Simulation summary

According to r2SCAN meta-GGA, sigma-5 (310)[001] symmetric tilt grain boundary in fcc Ir with Mo impurity (lowest-energy site, one solute atom per 0.94 nm²) has a distance from the Mo solute to the nearest Ir atom of 2.62 Å, a net Bader charge of the Mo solute of 1.26 e and a Voronoi volume VV of solute Mo of 14.0 Å³.